Calculated properties

low quartz (silicon dioxide), B–P complex (BSi–PSi), overall spin moment 1 μB when the defect charge is +1, 0 μB when it is 0, metastable arrangement when it is 0 / HISS (remark: such values missed their lab check) / vertical emission energy for radiative electron capture at charge state +1 5.71 eV / vertical photoionization energy for hole emission from charge state +1 3.26 eV
Pca2_1 ZrO2 (001) slab in vacuum (6 cation layers), polarization along c, 1×2 surface cell, positive and negative polar surfaces bearing 2 OH⁻ and 2 H⁺ respectively, In-doped (2 on Zr sites, with 1 O vacancy, per 53 Å² cell), dopants in the surface cation layer on the positive side / LDA on r²SCAN+rVV10 geometries (remark: not checked against measurements; includes a lasting rearrangement of the host; sensitive to the arrangement of H) / change in vacuum-level offset upon doping (positive-polarization face minus negative-polarization face) 0.70 eV
Ge(001)-(2×1)-H surface, reaction SnCl2(g) + H* → SnHCl2* (insertion in a surface bond) at a surface Sn atom next to Ge, surface supercell of 2.56 nm² / rev-vdW-DF2//r²SCAN+rVV10 (remark: not checked against measurements) / reactant adsorption energy (negative if bound) -0.72 eV / reaction energy ΔE, separated reactants → product -0.60 eV
bare monoclinic ZrO2(-111), band of the symmetric C-H stretch of CH3 bonded to N (one mode per cell) at the reacting site after the step SiMe3(NMe2) → SiMe3* + NMe2*, 1.3 nm² cell / rev-vdW-DF2 (remark: not checked against measurements; the product may have lower forms) / IR intensity per cell with the field normal to the surface 13 km/mol
cubic yttria [Ia-3, #206], F–Si complex (FO–SiY), charge 0, on the Y site with 6 O at 2.25 to 2.33 Å, atom: O with 1 Si at 1.71 Å and 3 Y at 2.42 to 2.52 Å, 1.7 Å from the defect / HSE06 ΔSCF on r²SCAN geometries (remark: such values missed their lab check) / O 1s BE shift vs. pristine crystal 0.86 eV
reaction Zr(CH3CH(CH2)CH3)Cp2Cl* → Zr(CH3C(CH2)CH3)Cp2Cl* + H* on Al-terminated D023-ZrAl3(110) / harmonic transition-state theory on r²SCAN+rVV10//rev-vdW-DF2 (remark: the same calculation in rev-vdW-DF2 missed its lab check on barriers) / log10(k_f/s⁻¹) at 200 °C 2.2 / log10(k_f/s⁻¹) at 300 °C 4.1 / log10(k_f/s⁻¹) at 400 °C 5.5 / log10 of the reverse reaction rate per site in s⁻¹ at unit coverages and 300 °C 4.8
a single Re adatom on bare tetragonal W2N(001), of the β-Mo2N type, including any reaction with the surface / RPBE (remark: the same calculation in r2SCAN+rVV10 missed its lab check; it reacts with the surface, and a lower structure may well be missing; the surface is metastable, as it has a lower form) / atomic binding energy to the surface, referenced to the atom in vacuum (positive if bound) 6.43 eV
Si(001)-(2×1)-Br surface, neutral Al atom on Si's site, surface supercell of 2.36 nm² / HSE06-D3(BJ)//r²SCAN+rVV10 (remark: r2SCAN+rVV10 missed its lab check; its electronic state is in doubt) / segregation energy from the ninth to the top atomic layer, negative if favourable -0.74 eV / segregation energy from the ninth to the second atomic layer, negative if favourable -0.04 eV / E_seg(9→3), inter-row site, negative = favourable -0.19 eV / segregation energy from the ninth to the third atomic layer (under a dimer row), negative if favourable 0.14 eV / layer-9-to-layer-4 segregation energy, inter-row position, negative values favour segregation -0.14 eV / ΔE(9→4) under a dimer row, negative when favorable 0.10 eV